Simulation summary

crystal; symmetry; theory; remark; result
AuCaAs; P63mc; r2SCAN meta-GGA; doubtful; "second-order elastic constant C44 23.81 GPa; VRH Poisson's ratio 0.290; polycrystalline longitudinal sound velocity 3.843 km/s; polycrystalline transverse sound velocity 2.090 km/s; θD from elastic constants 246.3 K"
AgBa2SbO6; I4/m; r2SCAN meta-GGA; -; "second-order elastic constant C44 26.24 GPa; VRH Poisson's ratio 0.330; polycrystalline longitudinal sound velocity 4.994 km/s; polycrystalline transverse sound velocity 2.518 km/s; θD from elastic constants 343.9 K"
AlAu4Y5; P4/mmm; PET-OMat-S (machine-learned potential); -; "second-order elastic constant C44 33.64 GPa; VRH Poisson's ratio 0.340; polycrystalline longitudinal sound velocity 3.557 km/s; polycrystalline transverse sound velocity 1.752 km/s; θD from elastic constants 204.7 K"
Al2Ir3Mo; P4/mmm; MACE-MPA-0 (machine-learned potential); -; "second-order elastic constant C44 161.0 GPa; VRH Poisson's ratio 0.285; polycrystalline longitudinal sound velocity 5.869 km/s; polycrystalline transverse sound velocity 3.217 km/s; θD from elastic constants 442.3 K"
Pt3Cu2; P-3m1; SevenNet-0 (machine-learned potential); -; "second-order elastic constant C44 29.85 GPa; VRH Poisson's ratio 0.389; polycrystalline longitudinal sound velocity 4.004 km/s; polycrystalline transverse sound velocity 1.708 km/s; θD from elastic constants 236.9 K"
GaCuPt2; P4/mmm; PET-OMat-S (machine-learned potential); -; "second-order elastic constant C44 70.45 GPa; VRH Poisson's ratio 0.339; polycrystalline longitudinal sound velocity 4.270 km/s; polycrystalline transverse sound velocity 2.106 km/s; θD from elastic constants 289.6 K"
Ga2In2S3Se3; R3; PET-MAD-S 1.6+D3(BJ) (machine-learned potential); -; "second-order elastic constant C44 7.52 GPa; VRH Poisson's ratio 0.408"
Ga2In3As2Sb3; R3m; PET-OMat-S (machine-learned potential); -; "second-order elastic constant C44 20.24 GPa; VRH Poisson's ratio 0.274; Vickers hardness HV from an empirical formula 3.474 GPa; polycrystalline longitudinal sound velocity 3.724 km/s; polycrystalline transverse sound velocity 2.079 km/s; θD from elastic constants 218.9 K"
Co3Pt; I4/mmm; MEAM (force field); -; "second-order elastic constant C44 92.03 GPa; VRH Poisson's ratio 0.334; polycrystalline longitudinal sound velocity 5.079 km/s; polycrystalline transverse sound velocity 2.534 km/s; θD from elastic constants 364.4 K"
InCuPt2; I4/mmm; PET-OMat-S (machine-learned potential); -; "second-order elastic constant C44 60.78 GPa; VRH Poisson's ratio 0.352; polycrystalline longitudinal sound velocity 4.020 km/s; polycrystalline transverse sound velocity 1.922 km/s; θD from elastic constants 256.3 K"
RhSrAs; P63/mmc; PET-OMat-S (machine-learned potential); -; "second-order elastic constant C44 24.43 GPa; VRH Poisson's ratio 0.330; polycrystalline longitudinal sound velocity 4.047 km/s; polycrystalline transverse sound velocity 2.037 km/s; θD from elastic constants 236.4 K"
Al2SiSe; I-42d; HSE06 hybrid DFT; -; "second-order elastic constant C44 44.84 GPa; VRH Poisson's ratio 0.270; polycrystalline longitudinal sound velocity 6.293 km/s; polycrystalline transverse sound velocity 3.534 km/s; θD from elastic constants 409.7 K"